HSE06 (relaxed in HSE06) run on F on O's site in amorphous In-Zn oxide (In:Zn = 1:5), at an O site originally bonded to Zn at 1.93 Å, Zn at 1.99 Å, Zn at 2.04 Å, Zn at 2.07 Å, Fermi level at the conduction band minimum, against ½F2 and ½O2 (remark: a learned potential made the glass; not checked against measurements; one site in one model) finished: formation energy of the defect in the +1 charge state = -1.91 eV
RPBE//rev-vdW-DF2 run on atomic Si adsorbed on Ru(0001) precovered with 11.8 Si per nm², 1.02 nm² cell (remark: the same calculation in rev-vdW-DF2 missed its lab check on clean surfaces; the layer has a lower arrangement that the search missed) finished: formation energy referenced to gas-phase SiH4 and H2 = -0.53 eV, shift in adsorption energy vs. the clean surface (positive if weaker) = 0.32 eV